DFT-r2SCAN predicts that NaNd3GeS7 (P63) (remark: 4f levels left out) has a calculated direct gap E_g^dir of 2.55 eV.